DFT results

## amorphous phase of In-Ga-Zn-O with 2:3:1 cation stoichiometry, In atom (with a share of the trapped electrons; neighbours O at 2.13, 2.21, 2.22 and 2.42 Å; nearest metal Ga at 2.69 Å; 2.03 Å from the defect) at an O vacancy (charge 0; the missing O was bonded to 1 In, 1 Ga and 1 Zn; nearest metals Ga at 1.4 Å, Zn at 2.0 Å, In at 2.0 Å, In at 3.3 Å and Zn at 3.4 Å)
HSE06 ΔSCF on r²SCAN geometries results
remark: not checked against measurements; a learned potential made the glass
EB(In 3d) − ⟨EB(In 3d, defect-free film)⟩: -0.32 eV

## the gas-phase ion-pair formation e⁻ + 4-MeC6H4NH2 → C7H8N⁺ (SMILES Cc1ccc([NH])cc1) + H⁻ + e⁻, parent molecule: 4-methylaniline
r²SCAN-D4//ωB97X-D3(BJ) results
remark: not checked against measurements
thermochemical threshold at 0 K: 10.66 eV

## amorphous phase of In-Ga-Zn-O with 3:1:2 cation stoichiometry, O atom (bonded to 2 In and 1 Ga; 2.56 Å from the defect) at an O vacancy holding two H (charge +2; as one H on metal and a hydroxyl; the missing O was bonded to 2 In, 1 Ga and 1 Zn; nearest metals In at 2.0 Å, In at 2.2 Å, Ga at 2.2 Å, Zn at 2.9 Å and Ga at 3.4 Å)
r²SCAN results
remark: such values missed their lab check; a learned potential made the glass
¹⁷O C_Q: 5.45 MHz
ηQ: 0.39

## Pca2₁ ZrO2 with 6.25% Zn on cation sites, compensated by vacancies on 3.12% of O sites, 0 GPa, one Zr30Zn2O62 quasirandom supercell, spatially uniform +P to −P switching, cross-plane oxygen motion through Pbcm
PBEsol results
remark: the same calculation in r2SCAN+rVV10 missed its lab check; includes an atom's hop to another site; real films switch at far lower fields
theoretical intrinsic coercivity from the steepest slope of the polarization-reversal path, forward: 19.1 MV/cm
intrinsic coercive field for backward switching, from the steepest slope of the energy path: 11.1 MV/cm

## adsorbed Cu monomer on ML 1T-PtSe2
transition-state theory on r²SCAN+rVV10 results
remark: this method missed its lab check on barriers; may depend on the cell and k-mesh
single-path hopping rate in the most favorable direction at 25 °C: 1.1e+09 s⁻¹
single-path hopping rate in the most favorable direction at 100 °C: 4.8e+09 s⁻¹
single-path hopping rate in the most favorable direction at 250 °C: 2.7e+10 s⁻¹
single-path hopping rate in the most favorable direction at 400 °C: 6.9e+10 s⁻¹

## rutile SnO2 in P42/mnm, interstitial H
HSE06 + a hydrogenic model with r²SCAN's band mass results
remark: the host's gap may be too narrow
E(+1/0) - E_VBM: 2.84 eV
E_CBM - E(+1/0): 0.03 eV

## pristine Si(100) in the p(2×2) asymmetric-dimer structure, gain peak (mostly the rock of CH3 bonded to N; the higher in wavenumber of 2 such) in the infrared difference spectrum (after less before, reacting groups only, field normal to the surface, 20 cm-1 line width) of the step SiMe3(NMe2) → SiMe3* + NMe2*, 1.2 nm² per periodic cell
r²SCAN+rVV10 results
remark: the product may have lower forms
ω_harm: 1293 cm⁻¹

## the reaction SiN* → N* + Si* on Al-terminated Al3Ta(110)
r²SCAN+rVV10//rev-vdW-DF2 results
remark: not checked against measurements
reaction energy with each species adsorbed separately: 0.91 eV

## the gas-phase reaction Zn(N(CH3)2)(C2H5) → ZnH(N(CH3)2) + C2H4
r²SCAN+rVV10//PBE0-D3(BJ) results
remark: not checked against measurements
ΔHr(T = 298 K): 109.0 kJ/mol

## gaseous LuBr, name: lutetium monobromide
B2GP-PLYP-D3(BJ)//ωB97X-D3(BJ) results
remark: not checked against measurements; includes a large, rough spin-orbit shift; more diffuse functions might bind the anion more
AEA: 0.28 eV
anion VDE: 0.28 eV

## reaction MoH2Cp2* → MoH2(cyclo[CCHCHCHCH])(Cp)* + H* on Mo(110) precovered with 11.4 H per nm², slab cell with a surface area of 1.75 nm²
harmonic transition-state theory on RPBE//rev-vdW-DF2 results
remark: an adsorbed state may be short-lived; the barrier may be far too high, as the path may not begin at the reactant's lowest pose; may be too fast, as any rise to the separated fragments isn't counted
lg(k_fwd/s⁻¹) at 200 °C: 5.7
lg(k_fwd/s⁻¹) at 300 °C: 7.1
lg(k_fwd/s⁻¹) at 400 °C: 8.0

## the aqueous cleavage of the Si-N bond of Si(SiH3)(NH2)2-NHSiH3 (a cluster model of silicon-rich nitride) by water, 3 further explicit waters, in pure water, associative path
LC-ωPBE-D3(BJ)/SMD//B3LYP-D4 results
remark: this method missed its lab check; in ωB97M-V/SMD it lies below a neighboring minimum, so is no barrier from that side
ΔG(TS3, H transfer) vs. separated reactants at 25 °C: 21.8 kJ/mol